Hf3Co2RuSn3 (P-62m); r2SCAN; maximum magnetic moment on an individual atom: 1.22 μ_B; magnetization: 0.00 T; magnitude of the spin polarization at the Fermi level: 0.0 %; energy of the lowest non-ferromagnetic order relative to the ferromagnetic state: -66 meV per magnetic atom
CeScPaO6 (Imm2, #44), spin-paired calculation; r2SCAN; bulk modulus B_0: 208 GPa